Task: estimate the PBEsol result for a Ni-on-Li substitution in cubic Li3NbO4 (space group I-43m) (on 1 of 12 sublattice sites).
Answer: total spin magnetic moment of the cell 1 μB and largest single-site spin moment (m_max) 0.893 μB